| compound | symmetry | case | theory | remark | E_vac − E_VBM [eV] |
|---|---|---|---|---|---|
| ordered Sc0.8Al0.2N | Immm | (010) slab, 8.9 Å film | DFT-PBEsol | - | 3.72 |
| AgAsO2 | C2 | (001) slab, 18.9 Å film | DFT-PBE | - | 5.06 |
| ordered AlP0.6As0.4 | - | slab model of the (100) surface, about 8 Å thick ({110} on the underlying cubic axes), with N for the outermost As | DFT-HSE06 | - | 5.66 |
| MoSeTe | - | sheet | DFT-PBEsol | doubtful | 4.84 |
| zinc-blende AlP | F-43m | (110) slab, 17.4 Å film | DFT-PBEsol | - | 5.72 |
| CuPt-type In0.5Ga0.5As | - | (11-20) slab, 12.5 Å film | r2SCAN+D4 | - | 5.12 |
| CdSb4 | P2_1/c | (001) slab, 13.6 Å film | RPBE | - | 4.40 |
| As2Se3 | P2_1/c | 2D sheet, 1 layer | PBE+D3 | - | 5.23 |